First-principles data

Task: estimate the harmonic transition-state theory on rev-vdW-DF2 result for the reaction CH2CHO* + O* → CH2CO* + OH* on Ru(0001) (remark: this method missed its lab check on barriers).
Answer: lg(kf/s⁻¹) at 200 °C, site-normalised, unit coverages -0.2, lg(kf/s⁻¹) at 300 °C, site-normalised, unit coverages 2.2, lg(kf/s⁻¹) at 400 °C, site-normalised, unit coverages 3.9 and log₁₀(k_−1/s⁻¹), reverse step, per site with θ = 1 for each reacting adsorbate, T = 300 °C 5.2

Q: What does harmonic transition-state theory on rev-vdW-DF2 give for the formation of HBr* and Al* from AlBr* and H* on Mo(321) (remark: this method missed its lab check on barriers; only an estimate, as no saddle converged)?
A: The lg(kf/s⁻¹) at 200 °C, site-normalised, unit coverages is -11.4, the lg(kf/s⁻¹) at 300 °C, site-normalised, unit coverages is -7.0, the lg(kf/s⁻¹) at 400 °C, site-normalised, unit coverages is -3.9 and the log₁₀(k_−1/s⁻¹), reverse step, per site with θ = 1 for each reacting adsorbate, T = 300 °C is 12.7.

Task: estimate the harmonic transition-state theory on r2SCAN+rVV10//rev-vdW-DF2 result for the reaction Ir(CH2CHCHCH2)(Cp)* → Ir(Cp)* + CH2CHCHCH2* on Ir(111) (remark: the same calculation in rev-vdW-DF2 missed its lab check on barriers; only an estimate, as no saddle converged).
Answer: log10 of the forward rate constant in s⁻¹ at 200 °C 9.0, log10 of the forward rate constant in s⁻¹ at 300 °C 9.6, log10 of the forward rate constant in s⁻¹ at 400 °C 10.0, log₁₀(k_−1/s⁻¹), reverse step, per site with θ = 1 for each reacting adsorbate, T = 300 °C -20.3 and log10 of the reaction probability per gas-surface collision at 300 °C 0.0

Task: estimate the harmonic transition-state theory on rev-vdW-DF2 result for the surface reaction SiHF_ads → SiH_ads + F_ads on single-crystal Rh(211) (remark: this method missed its lab check on barriers).
Answer: log10 of the forward rate constant in s⁻¹ at 200 °C 0.7, log10 of the forward rate constant in s⁻¹ at 300 °C 2.8, log10 of the forward rate constant in s⁻¹ at 400 °C 4.3 and log₁₀(k_−1/s⁻¹), reverse step, per site with θ = 1 for each reacting adsorbate, T = 300 °C 4.4

Q: What does harmonic transition-state theory on r2SCAN+rVV10//rev-vdW-DF2 give for the surface reaction SiH2CH3_ads → CH3_ads + SiH2_ads over Cu(111) (remark: the same calculation in rev-vdW-DF2 missed its lab check on barriers)?
A: The log10 of the forward rate constant in s⁻¹ at 200 °C is -1.4, the log10 of the forward rate constant in s⁻¹ at 300 °C is 1.0, the log10 of the forward rate constant in s⁻¹ at 400 °C is 2.7 and the log₁₀(k_−1/s⁻¹), reverse step, per site with θ = 1 for each reacting adsorbate, T = 300 °C is 8.0.

Q: What does harmonic transition-state theory on r2SCAN+rVV10//rev-vdW-DF2 give for the reaction Ti(CH3)Cl3* → TiCl3* + CH3* on Si-terminated C49-TiSi2(021) (axes a < c < b) (remark: the same calculation in rev-vdW-DF2 missed its lab check on barriers; DFT didn't follow the whole path)?
A: The log10 of the forward rate constant in s⁻¹ at 200 °C is 7.3, the log10 of the forward rate constant in s⁻¹ at 300 °C is 8.1, the log10 of the forward rate constant in s⁻¹ at 400 °C is 8.6 and the log10 of the reaction probability per gas-surface collision at 300 °C is -4.4.